Simulation summary

[GGA-PBEsol] Cd4ZnO5 (R3m), (11-20) surface, 7.0 Å film: specific surface energy = 0.74 J/m2
[LDA] Ca2Pd6Ga(001) slab (C2/m), thickness t = 11.7 Å (remark: doubtful: it includes the strain energy of another functional's geometry): specific surface energy = 1.29 J/m2
[BEEF-vdW] YPd5Al2(100) slab (I4/mmm), thickness t = 10.2 Å (remark: doubtful: it includes the strain energy of another functional's geometry): specific surface energy = 1.49 J/m2
[MACE-MPA-0 (machine-learned potential)] Mg3SSe2 (Cc), (010) surface, 12.4 Å film: specific surface energy = 0.50 J/m2
[HSE12s] B19′ NiTi(001) slab, thickness t = 9.3 Å (remark: doubtful: it includes the strain energy of another functional's geometry): specific surface energy = 1.93 J/m2
[MS1] NbCo4Al5(110) slab (P4/mmm), thickness t = 6.0 Å (remark: doubtful: it includes the strain energy of another functional's geometry): specific surface energy = 2.45 J/m2
[PET-OMat-S (machine-learned potential)] La4YGa5(101) slab (P4/mmm), thickness t = 3.6 Å: specific surface energy = 0.93 J/m2
[SevenNet-0 (machine-learned potential)] Ag3Cu(101) slab (P4/nmm), thickness t = 8.4 Å: specific surface energy = 0.96 J/m2
[HSE06] AgZn2GaO4(100) slab (I-42m), thickness t = 7.2 Å: specific surface energy = 1.19 J/m2
[r²SCAN] MgMnBi2S4Cl2(010) slab (C2/m), thickness t = 7.7 Å (remark: not the ground state): specific surface energy = 0.41 J/m2
[HSE06] La2AgSi3(11-20) slab (P-6m2), thickness t = 8.4 Å (remark: doubtful: it includes the strain energy of another functional's geometry): specific surface energy = 1.02 J/m2
[r²SCAN] Ta2MoPd(110) slab (P4/mmm), thickness t = 6.9 Å: specific surface energy = 2.38 J/m2
[HSE06] Mg5In(10-10) slab (R32), thickness t = 9.5 Å (remark: doubtful: it includes the strain energy of another functional's geometry): specific surface energy = 0.70 J/m2
[HSE06] AgAlO2 (I-42d), (110) surface, 5.2 Å film: specific surface energy = 1.32 J/m2
[SevenNet-0 (machine-learned potential)] Li5CuO4(100) slab (P-1), thickness t = 13.2 Å: specific surface energy = 0.49 J/m2
[vdW-DF3-opt1] ZrRuIrAl(110) slab (F-43m), thickness t = 6.6 Å (remark: doubtful: it includes the strain energy of another functional's geometry): specific surface energy = 2.44 J/m2
[GGA-PBEsol] HfPtPd2(100) slab (I4/mmm), thickness t = 4.0 Å: specific surface energy = 2.21 J/m2
[EAM (force field)] TiMo8(010) slab (C2/m), thickness t = 4.4 Å: specific surface energy = 2.06 J/m2
[r²SCAN] TaWAu(100) slab (P4/nmm), thickness t = 6.6 Å: specific surface energy = 2.63 J/m2
[r²SCAN] BaLa8Ir4(110) slab (C2/m), thickness t = 4.1 Å (remark: doubtful: it includes the strain energy of another functional's geometry): specific surface energy = 0.86 J/m2
[GGA-PBEsol] Ca2PbBr6 (P-31m), (10-10) surface, 18.9 Å film: specific surface energy = 0.33 J/m2
[MACE-MPA-0 (machine-learned potential)] InAu2Sb(11-20) slab (P-6m2), thickness t = 4.3 Å: specific surface energy = 0.45 J/m2
[HSE12] Sc3SiSe(100) slab (P21/m), thickness t = 14.9 Å (remark: doubtful: it includes the strain energy of another functional's geometry): specific surface energy = 0.79 J/m2
[SCAN+rVV10] ZrIr6Al5(010) slab (Cmmm), thickness t = 6.3 Å (remark: doubtful: it includes the strain energy of another functional's geometry): specific surface energy = 2.95 J/m2